DFT results

Al at the Σ5 (310)[001] symmetric tilt grain boundary of Ir (fcc), substitutional (Ir replaced), solute loading 1.07 atoms per nm² / DFT (r2SCAN) / shortest Al-Ir distance 2.44 Å / Bader charge of the Al solute 2.28 e / expansion normal to the boundary, relative to the clean one -0.02 Å
amorphous InGaZnO_x (In/Ga/Zn molar ratio 1/4/1), Ga atom (neighbours O at 1.83, 1.88, 1.89 and 1.96 Å; nearest metal Ga at 2.94 Å; 1.82 Å from the defect) at an O vacancy (charge +1; the missing O was bonded to 1 In and 2 Ga; nearest metals Ga at 1.8 Å, Ga at 1.9 Å, In at 2.2 Å, Ga at 3.0 Å and Ga at 3.2 Å) / HSE06 on r2SCAN geometries (remark: a learned potential made the glass; this form is never the stable one in HSE06) / net s spin on the atom (in its PAW sphere) 0.017 electrons / net p spin on the atom (in its PAW sphere) 0.022 electrons / net d spin on the atom (in its PAW sphere) 0.011 electrons
Mo(110)-(2×1)-O (θ = 1/2, 3-fold hollow sites), Cl atom (bonded to 3 Mo of the surface) of reacted SiHCl3 (split into Cl2HSi (on O) and Cl (on Mo)), adsorbate coverage of 0.89 per nm² / PBEsol ΔSCF on r2SCAN+rVV10 geometries (remark: its lab check passed, but had no case like this; other products may be lower) / core-level Cl 2p3/2 binding energy (from the Fermi level, calibrated to one measured line) 199.18 eV
atomic phosphorus adsorbed as a layer on Rh(211), slab cell with a surface area of 1.07 nm² / rev-vdW-DF2 (remark: the surface itself rearranges) / mean formation energy per adsorbate (16.9 per nm², against PH3(g) and H2(g)) -1.24 eV
rhodium aluminide (space group Pm-3m), free-standing [100] nanowire (d = 1.84 nm), Al30Rh30 per period, 60 atoms in total / DFT (r2SCAN) (remark: not checked against measurements) / excess energy over the bulk crystal (0 K) 0.416 eV/atom / excess energy per nominal surface area (0 K) 2.32 J/m²
LiTi3S6 (space group P-3m1), r2SCAN structure / r2SCAN + Boltzmann transport with a constant mean free path (remark: this method missed its lab check; without dispersion, so weakly bound layers or chains may lie too far apart; so anisotropic that a polycrystal's value can lie far from the mean; numerically unsure, as it hardly conducts in one direction) / ordinary weak-field Hall coefficient at 295 K (negative if electron-like) (field along a) -7.90 ×10⁻¹⁰ m³/C / ordinary weak-field Hall coefficient at 295 K (negative if electron-like) (field along c) -8.79 ×10⁻¹⁰ m³/C / ordinary weak-field Hall coefficient at 295 K (negative if electron-like) (averaged over directions) -8.20 ×10⁻¹⁰ m³/C
α-quartz silicon dioxide, Cu interstitial next to B on the Si site, charge 0, C1 symmetry, atom: the defect's B, with 4 O and 1 Cu as neighbours / DFT (r2SCAN) / single-atom (Einstein) wavenumber (stiffest axis, with all other atoms held) 958 cm-1 / single-atom (Einstein) wavenumber (middle axis, with all other atoms held) 832 cm-1 / single-atom (Einstein) wavenumber (softest axis, with all other atoms held) 690 cm-1
amorphous InGaZnO_x (In/Ga/Zn molar ratio 4/1/1), O atom (bonded to 2 In and 1 Ga; 3.87 Å from the defect) at an O vacancy (charge +2; the missing O was bonded to 4 In; nearest metals In at 2.2 Å, In at 2.2 Å, In at 2.7 Å, In at 3.4 Å and In at 3.7 Å) / HSE06 on r2SCAN geometries (remark: such values missed their lab check; a learned potential made the glass; includes a lasting rearrangement of the glass) / quadrupole coupling C_Q of ¹⁷O 4.32 MHz
a Si dangling bond (backed by two Ge and one O) with added S near the interface of HfO2/SiO2 on Si0.75Ge0.25(001) strained to Si, 0.4 Å into the Si0.75Ge0.25 from interface 4, the lower (001) face of Si0.75Ge0.25 against SiO2 / hybrid DFT (HSE06) (remark: one site in one model; shallow levels aren't counted; a lower structure may be missing) / stable charge with the Fermi level at the VBM of Si0.75Ge0.25 0.00 e / stable charge with the Fermi level at the CBM of Si0.75Ge0.25 -1 e
a 5-atom Sb cluster on bare cubic TaN(100), distorted, lowest form found, unreacted with the surface / RPBE (remark: the same calculation in r2SCAN+rVV10 missed its lab check; a larger cell may hold a lower, longer shape; a soft, vacancy-free slab, unlike the real crystal) / binding energy per atom against isolated adatoms (positive if bound) 0.56 eV / energy to detach one atom as an isolated adatom 0.29 eV / binding energy per atom against free atoms (positive if bound) 2.76 eV / energy to split into adsorbed clusters of 3 and 2 atoms 0.21 eV
water attack facilitated by H3PO4(aq) on the SiN_x model cluster Si(NHSiH3)2(NH2)-NH2 with rupture of the Si–N bond, associative pathway, 3 additional explicit waters, etchant concentration 1 mol/L / ωB97M-V/SMD//B3LYP-D4 (remark: this method missed its lab check; the change with temperature is unreliable; ωB97M-V's Si-N barriers are far below those from measured etch rates) / Gibbs energy barrier at 80 °C (largest rise from the reactants or any minimum reached first, even off the path) 71.5 kJ/mol / log10 of the Eyring rate per bond in s⁻¹ (80 °C, 1 mol/L of etchant) 2.3 / Gibbs energy barrier at 160 °C (largest rise from the reactants or any minimum reached first, even off the path) 70.6 kJ/mol / log10 of the Eyring rate per bond in s⁻¹ (160 °C, 1 mol/L of etchant) 4.4
non-crystalline Ga-Zn oxide of metal composition Ga:Zn = 5:1, Zn atom (bonded to 4 O; to 5 O without the defect; 3.94 Å from the defect) at an O vacancy (charge 0; the missing O was bonded to 3 Ga; nearest metals Ga at 1.5 Å, Ga at 1.6 Å, Ga at 2.2 Å, Ga at 3.4 Å and Ga at 3.7 Å) / LAK on r2SCAN geometries (remark: such values missed their lab check; a learned potential made the glass) / quadrupole coupling C_Q of ⁶⁷Zn 15.8 MHz